Calculated properties

compound; space group; system; functional; remark; result
Ta; Im-3m; interstitial N at the 1/2⟨111⟩ screw dislocation, Burgers vector 1/2⟨111⟩, line along ⟨111⟩, one defect per 8.5 Å of line; RPBE on PBEsol geometries; the same calculation in r2SCAN missed its lab check; binding energy to the dislocation (positive = attractive) 0.34 eV
SiC; F-43m; Fe on Si's site at the C core of the Lomer edge dislocation, Burgers vector 1/2⟨110⟩, line along ⟨110⟩, glide plane (001), core structure: 5/7 ring, one defect per 12.3 Å of line; dielectric-dependent r2SCAN hybrid on r2SCAN geometries; "the same calculation in r2SCAN missed its lab check in Si; the crystal between the cell's cores is strongly sheared"; defect–dislocation interaction energy at defect charge q = -1, with attraction counted as positive 1.55 eV